Crystal & Space group & Theory & Result \\
\hline
IrSi2 & Fm-3m & r²SCAN+rVV10 & shear modulus μ 27 GPa; E-modulus 79 GPa \\
C$_{6}$HfTa$_{11}$ & P-3m1, No. 164 & r²SCAN & shear modulus μ 151 GPa; E-modulus 380 GPa \\
AsCsIn$_{2}$Sb & Pmmn, No. 59 & r²SCAN+rVV10 & shear modulus μ 12 GPa \\
Sr2Y4Bi3O4Te & P4/mmm & r²SCAN & shear modulus μ 29 GPa; E-modulus 76 GPa \\